formula & symmetry & functional & G [GPa] & modulus of elasticity [GPa] \\
\hline
ordered inverse spinel SnZn$_2$O$_4$ & P4$_1$22, No. 91 & r²SCAN & 65 & 172 \\
half-Heusler SnPdHf & - & r²SCAN & 64.6 & 167 \\